Ga$_3$InSbAs$_3$ (P1) by r²SCAN -> bulk elastic modulus 62 GPa
SrGa$_2$PtO$_6$ (strontium gallium platinum oxide) (R$\bar{3}$) by MACE-MPA-0 (machine-learned potential) -> bulk elastic modulus 101 GPa
Pd6CoAl2 (Fmmm) by SevenNet-0 (machine-learned potential) (remark: doubtful: it relaxed to a cell whose proportions differ from the given one's by over 8%) -> bulk elastic modulus 146 GPa
MgLa$_3$S (magnesium lanthanum sulfide) (Pmmm) by r²SCAN -> bulk elastic modulus 31 GPa
intermetallic ScCo$_5$ (P6/mmm) by MACE-MPA-0 (machine-learned potential) -> bulk elastic modulus 168 GPa
intermetallic LaCdPb (P6$_3$mc) by HSE06 (remark: doubtful) -> bulk elastic modulus 51 GPa
intermetallic PuNi$_3$ (Pm$\bar{3}$m) by r²SCAN (remark: doubtful) -> bulk elastic modulus 137 GPa
manganese(II) carbodiimide (P6$_3$/mmc) by HISS (remark: not the ground state) -> bulk elastic modulus 107 GPa